| Compound | Symmetry | Case | Functional | Remark | Result |
|---|---|---|---|---|---|
| Ca4NPTe | Cmcm | - | DFT-r2SCAN | - | calculated band gap 1.06 eV |
| NiAlGe | F-43m, #216 | uniaxial strain ε = +1.6% along [110] | rev-vdW-DF2 | - | calculated band gap 0.00 eV |
| Ca8SnGeP2 | I4/mmm | - | MS-PBEl | - | volume 30.7 Å³/atom |
| LuWN3 | P21/m, #11 | - | DFT (LDA) | - | calculated smallest direct gap 1.119 eV |
| Mg2ZnO3 | C2/m | - | DFT-r2SCAN | - | lowest optical phonon at the zone centre (negative if imaginary) 158.2 cm⁻¹; mean lattice thermal conductivity at 300 K 13.85 W/(m K); mean lattice thermal conductivity at 300 K with a single isotope of each element 14.18 W/(m K) |
| BaInSnH | P3m1, #156 | - | DFT-PBEsol | - | electron effective mass 0.04 m_e |
| Ba2LiAuAs2 | P-6m2 | +2% biaxial strain in the (10-10) plane, other dimensions held | DFT-r2SCAN | - | calculated band gap 0.00 eV |
| Zn4SSeTe2 | P-42m, #111 | - | PBEsol+D3 | - | formation energy -0.41 eV/atom |
| CdPt2Si2 | C2/m, #12 | - | PET-OMAD-S (machine-learned potential) | - | volume 16.7 Å³/atom |
| CsLiSO4 | F-43m, #216 | - | vdW-DF2 | - | shear modulus (Hill average) 21.77 GPa; Young's modulus (Hill average) 55.40 GPa; elastic constant C11 65.85 GPa; elastic constant C12 28.00 GPa; elastic constant C44 23.90 GPa |
| BaSiS3 | C2/m, #12 | - | DFT-HSE06 | - | calculated band gap 3.92 eV |
| B5PAsSb3 | R3m, #160 | -0.75% biaxial strain parallel to (10-10) | DFT-r2SCAN | without LO-TO splitting | highest zone-center phonon 766 cm-1 |
| Zn2SeTe | Pmmn, #59 | - | PET-OMAD-S (machine-learned potential) | - | formation energy -0.28 eV/atom |
| AgAlGeSe4 | I-4, #82 | - | PBEsol0 | - | calculated smallest direct gap 3.053 eV |
| Ga3Al2P3As2 | R3m | - | DFT-PBEsol | - | transverse speed of sound in a polycrystal 3.421 km/s; elastic Debye temperature 408.6 K |
| InGa2AlAs4 | I-4, #82 | - | DFT-PBEsol | - | lowest optical phonon at the zone centre (negative if imaginary) 67.41 cm⁻¹ |